{"formula": "monoclinic ordered Ge₁.₅Sn₁.₅N₄", "sg": "No. 5", "xc": "HSE06@PBE", "computed smallest direct gap [eV]": 1.895}
{"formula": "trigonal HfSiC₂", "sg": "No. 156", "case": "with the lattice vectors of TiSiC₂", "xc": "WC", "computed smallest direct gap [eV]": 1.022}
{"formula": "ScAlN2", "sg": "P3m1", "case": "on the lattice of GaAlN2", "xc": "LDA", "computed smallest direct gap [eV]": 2.885}
{"formula": "orthorhombic Cu₂InGaO₄", "sg": "No. 58", "xc": "PBE", "computed smallest direct gap [eV]": 0.472}
{"formula": "rhombohedral rubidium hexafluoroantimonate (RbSbF₆)", "sg": "No. 148", "case": "(10-10) in-plane biaxial strain of +2.4%", "xc": "GW (G₀W₀@PBEsol)", "computed smallest direct gap [eV]": 9.494}
{"formula": "CsKH2F4", "sg": "I422", "case": "+1.6% biaxial strain in the (001) plane", "xc": "HSE06@PBE", "computed smallest direct gap [eV]": 8.646}
{"formula": "rhombohedral GaInO₃", "sg": "No. 155", "xc": "PBEsol0", "computed smallest direct gap [eV]": 4.066, "experiment": "GaInO3 (β-Ga2O3 type, C2/m): band gap = 3.3 eV (approximate)"}
{"formula": "WMoO4", "sg": "Cm", "case": "at 4.5 GPa", "xc": "PBE0@PBE", "computed smallest direct gap [eV]": 2.769}
{"formula": "CsCl-type cesium iodide", "case": "pressurized to 1.5 GPa", "xc": "HSE06@PBE", "computed smallest direct gap [eV]": 5.045, "experiment": "CsI (Pm-3m) at ambient pressure: band gap = 6.2 eV"}
{"formula": "monoclinic KFeTe₂", "sg": "No. 15", "case": "(010) in-plane biaxial strain of +1.5%", "xc": "HSE06", "computed smallest direct gap [eV]": 1.482, "largest spin moment on one atom [μB]": 3.590}
{"formula": "trigonal sodium tetrachloroindate (NaInCl₄)", "sg": "No. 156", "xc": "PBE+D3(BJ)", "computed smallest direct gap [eV]": 0.523}
{"formula": "trigonal K₃LiCr₂O₈", "sg": "No. 164", "xc": "LDA", "computed smallest direct gap [eV]": 2.899}